compound & space group & case & method & remark & work function [eV] & experiment \\
\hline
B2 CoTi (110) surface & - & d_slab = 12.7 Å & DFT-PBEsol & - & 4.2 & - \\
Ti2CSi (100) surface & #31 & d_slab = 6.0 Å & r2SCAN+rVV10 & - & 4.0 & - \\
ZrCuSiAs (100) surface & #129 & d_slab = 7.3 Å & WC & - & 4.5 & - \\
Ga-I (010) surface & - & d_slab = 15.6 Å & DFT-r2SCAN & - & 4.7 & Ga (Cmce): work function = 4.25 eV \\
Fe2PCl & #99 & 2D slab, number of layers: 2 & rev-vdW-DF2 & doubtful & 4.8 & - \\
CuTe & - & Sb substituting for Te in a sheet, 1 in 16 & DFT-r2SCAN & - & 4.7 & - \\
lithium carbide LiC6 & #191 & (10-10) slab, d_slab = 7.5 Å & DFT-PBEsol & - & 5.6 & - \\
yttrium chloride YCl & #166 & 2D slab, number of layers: 2 & DFT-PBE & - & 4.8 & - \\
intermetallic Ag3In (10-10) surface & #164 & d_slab = 7.8 Å & DFT (LDA) & - & 4.5 & - \\
Hg2PBr & #160 & 2D slab, number of layers: 3 & DFT (LDA) & doubtful & 4.2 & - \\
intermetallic NiCu3 (110) surface & #47 & d_slab = 8.3 Å & DFT-PBE & - & 4.9 & - \\
Ti2CN (001) surface & #59 & d_slab = 12.0 Å & DFT-PBEsol & - & 3.9 & - \\